Task: estimate the DD-RSH-CAM result for a copper-on-silicon substitution (Cu_Si) in Si2CN4 (Aea2, No. 41).
Answer: shortest Cu–N bond length, q = -1 1.89 Å, Cu off-site displacement, q = -1 0.40 Å, shortest Cu–N bond length, q = -2 1.93 Å, Cu off-site displacement, q = -2 0.22 Å, shortest Cu–N bond length, q = -3 1.98 Å and Cu off-site displacement, q = -3 0.31 Å